DFT results

| compound | space group | method | result |
|---|---|---|---|
| Rh-Cu-Zn compound RhCu2Zn3 | #123 | MACE-MPA-0 (machine-learned potential) | Voigt–Reuss–Hill shear modulus 46.78 GPa; E_Hill 125.0 GPa; C11 153.7 GPa; C12 116.6 GPa; C13 112.1 GPa; C33 150.9 GPa |
| Ni4InSb (nickel indium antimonide) | #12 | MACE-MPA-0 (machine-learned potential) | Voigt–Reuss–Hill shear modulus 25.31 GPa; E_Hill 71.32 GPa; Poisson's ratio from the Hill-averaged bulk and shear moduli 0.409; polycrystalline longitudinal elastic wave velocity vl 4.201 km s⁻¹; S-wave velocity of the polycrystalline material 1.650 km s⁻¹; Debye temperature ΘD from the average sound velocity 230.8 K |